Calculated properties

| Compound | Space group | Theory | Theoretical excess of the least direct gap over the band gap by DD-RSH-CAM [eV] |
|---|---|---|---|
| BiSb3O6 | P1 | DD-RSH-CAM with spin-orbit coupling | 0.10 |
| CsNa2BAs2 | I4/mmm | DD-RSH-CAM with spin-orbit coupling | 0.15 |
| w-BAs | - | DD-RSH-CAM with spin-orbit coupling | 1.22 |
| Mg2CdAs2 | P3m1, no. 156 | DD-RSH-CAM with spin-orbit coupling | 0.10 |
| RbHgGeF6 | P-1 | DD-RSH-CAM with spin-orbit coupling | 0.04 |
| brucite (Mg(OH)2) | - | DD-RSH-CAM | 0.00 |
| weberite-type La3TaO7 | Cmcm, no. 63 | DD-RSH-CAM with spin-orbit coupling | 0.06 |
| KBr2Cl | P2_1/m, no. 11 | DD-RSH-CAM with spin-orbit coupling | 0.04 |
| SnAs2S | Pmn2_1, no. 31 | DD-RSH-CAM with spin-orbit coupling | 0.17 |
| Li2AgBiSe3 | Cc | DD-RSH-CAM with spin-orbit coupling | 0.24 |
| SrZnSnS4 | Ama2 | DD-RSH-CAM with spin-orbit coupling | 0.00 |
| SrGa2I4 | Cmmm | DD-RSH-CAM with spin-orbit coupling | 0.13 |
| ordered Hg0.5Zn0.5Se2C2N2 | I-4, no. 82 | DD-RSH-CAM with spin-orbit coupling | 0.37 |
| CsSn2IBr4 | I4/mcm, no. 140 | DD-RSH-CAM with spin-orbit coupling | 0.10 |
| RbLiSe | P4/nmm, no. 129 | DD-RSH-CAM with spin-orbit coupling | 0.07 |
| 1T-HfS2 | P-3m1, no. 164 | DD-RSH-CAM with spin-orbit coupling | 0.93 |
| Cs2NaAlAs2 | Ibam, no. 72 | DD-RSH-CAM with spin-orbit coupling | 0.14 |
| MgSe | P6_3/mmc, no. 194 | DD-RSH-CAM with spin-orbit coupling | 0.00 |
| CaZn2N2 | P-3m1 | DD-RSH-CAM with spin-orbit coupling | 0.00 |
| Ga2S3 | Imm2, no. 44 | DD-RSH-CAM with spin-orbit coupling | 0.13 |
| BeCN2 | I-4m2, no. 119 | DD-RSH-CAM | 0.48 |
| Cs2NaBiBr6 | Fm-3m | DD-RSH-CAM with spin-orbit coupling | 0.31 |
| Mg9Se8I2 | R-3m, no. 166 | DD-RSH-CAM with spin-orbit coupling | 0.93 |
| PbBeF4 | I-42m, no. 121 | DD-RSH-CAM with spin-orbit coupling | 0.16 |